PET-OMAD-S (machine-learned potential) gives Cu3AsSe4 (#215) a bulk modulus K of 70 GPa. PET-OMAD-S (machine-learned potential) predicts that CuAg3In (Cm) has a bulk modulus K of 106 GPa. PET-OMAD-S (machine-learned potential) gives Zr5TiN6 (#164) a bulk modulus K of 244 GPa. PET-OMAD-S (machine-learned potential) gives Ag2AlBSe4 (#82) a bulk modulus K of 69 GPa. rVV10 predicts that RhClI2 (#12) has a bulk modulus K of 23 GPa. BEEF-vdW predicts that ScAlWO6 (P-31c) has a bulk modulus K of 166 GPa. PET-OMat-S (machine-learned potential) predicts that In3PSb2 (#44) has a bulk modulus K of 43 GPa. HSE06 hybrid DFT predicts that YLaPdCu (F-43m) has a bulk modulus K of 69 GPa. PET-OMat-S (machine-learned potential) predicts that BeCdHg3Te5 (#1) has a bulk modulus K of 37 GPa. DFT (PBEsol) predicts that Pb2Cd3SSe4 (#44) has a bulk modulus K of 28 GPa. DFT-LDA gives ordered YAl0.5In0.5Br4 (#2) a bulk modulus K of 17 GPa. DFT (PBEsol) predicts that Gd5YAg4Al2 (I4/mmm) has a bulk modulus K of 67 GPa. PET-MAD-S 1.6 (machine-learned potential) predicts that W2AuPd3 (#25) has a bulk modulus K of 232 GPa. MACE-MPA-0 (machine-learned potential) predicts that AgYGaSn (#47) has a bulk modulus K of 65 GPa. PET-OMat-S (machine-learned potential) gives NiCo2In3 (#123) a bulk modulus K of 116 GPa. GAM predicts that GaVO4 (#82) has a bulk modulus K of 10 GPa.